Computed values

1. anatase-type ZrO₂, (001)-oriented surface, 5.3 Å thick film: DFT-PBEsol mean distance to the nearest neighbour 2.064 Å, distance between the film's outermost nuclei 3.683 Å, shortest distance between two atoms 2.058 Å
2. AlB2-type ScB₂ (space group P6/mmm), (11-20)-oriented surface, 9.4 Å thick film: DFT-PBEsol mean distance to the nearest neighbour 1.974 Å, distance between the film's outermost nuclei 8.012 Å, shortest distance between two atoms 1.632 Å
3. beta-Ag₂Te, (001)-oriented surface, 15.5 Å thick film: DFT-PBE mean distance to the nearest neighbour 2.827 Å, distance between the film's outermost nuclei 13.28 Å, shortest distance between two atoms 2.743 Å
4. ordered Sc₀.₅In₀.₂₅Ga₀.₂₅N (space group P2₁/m), (010)-oriented surface, 6.3 Å thick film: DFT-PBEsol mean distance to the nearest neighbour 2.009 Å, distance between the film's outermost nuclei 5.212 Å, shortest distance between two atoms 1.881 Å
5. IrPtAl₃ (space group P3m1), (11-20)-oriented surface, 8.4 Å thick film: DFT-PBE mean distance to the nearest neighbour 2.506 Å, distance between the film's outermost nuclei 6.328 Å, shortest distance between two atoms 2.470 Å
6. FeB-type TiSi, (001)-oriented surface, 5.0 Å thick film: DFT-PBEsol mean distance to the nearest neighbour 2.455 Å, distance between the film's outermost nuclei 4.309 Å, shortest distance between two atoms 2.373 Å
7. NbMn, (010)-cut slab, t_film ≈ 11 Å, surface ∥ parent {110}_cubic, outermost Mn → V: DFT-PBE mean distance to the nearest neighbour 2.584 Å, height between the outermost atoms 9.213 Å, distance from a replaced site to the nearest atom of the rest of the film 2.567 Å
8. ordered Sn₀.₅Ge₀.₅Se (space group Pmc2₁), two-dimensional structure, 3-layer stack: rev-vdW-DF2 mean distance to the nearest neighbour 2.640 Å, height between the outermost atoms 14.10 Å, mean spacing of the layers 5.636 Å
9. PdSe₂ (space group Pa-3), (010)-oriented surface, 12.5 Å thick film: DFT-PBE mean distance to the nearest neighbour 2.479 Å, distance between the film's outermost nuclei 11.07 Å, shortest distance between two atoms 2.408 Å
10. Ga6TeSe3S2 (space group Cm), sheet, 2 layers: PBE+D3(BJ) mean distance to the nearest neighbour 2.440 Å, height between the outermost atoms 12.92 Å, mean spacing of the layers 7.972 Å
11. Ti4SiPd (space group P-6m2), (11-20) surface, 4.5 Å film: DFT-PBE mean distance to the nearest neighbour 2.610 Å, distance between the film's outermost nuclei 2.686 Å, shortest distance between two atoms 2.599 Å
12. InAl4Sb5 (space group Imm2), (100) surface, 4.5 Å film: DFT-PBE mean distance to the nearest neighbour 2.666 Å, distance between the film's outermost nuclei 3.031 Å, shortest distance between two atoms 2.643 Å
13. NiSn (space group Pnma), (010)-oriented surface, 9.5 Å thick film: DFT-PBEsol mean distance to the nearest neighbour 2.524 Å, distance between the film's outermost nuclei 7.750 Å, shortest distance between two atoms 2.498 Å
14. LiAg₂ (space group P-3m1), (0001)-oriented surface, 20.5 Å thick film: DFT-PBE mean distance to the nearest neighbour 2.763 Å, distance between the film's outermost nuclei 18.04 Å, shortest distance between two atoms 2.744 Å
15. CaCo₂As₂ (space group I4/mmm), (101)-oriented surface, 7.4 Å thick film: DFT-PBEsol mean distance to the nearest neighbour 2.372 Å, distance between the film's outermost nuclei 6.479 Å, shortest distance between two atoms 2.203 Å
16. ZnGeBr₆ (space group R3), two-dimensional structure, 2-layer stack: PBE+D3(BJ) mean distance to the nearest neighbour 2.525 Å, height between the outermost atoms 9.134 Å, mean spacing of the layers 6.187 Å